Calculated properties

GGA-PBEsol predicts that TiMo (space group Cmme) has a D(E) averaged from about 0.2 eV below to about 0.2 eV above E_F of 1.359 states/eV per atom and a mean Fermi velocity ⟨v_F⟩ of 3.019 10⁵ m/s.